When SnBa2 in Pnma is calculated with r²SCAN+rVV10, the B_0 is 22 GPa.
When NbTiS3 in R-3 is calculated with r2SCAN, the B_0 is 85 GPa.
When PtMgO3 in P21/c is calculated with r2SCAN, the B_0 is 190 GPa.
When ZnNiAl4O8 in F-43m is calculated with r²SCAN+U, the B_0 is 212 GPa.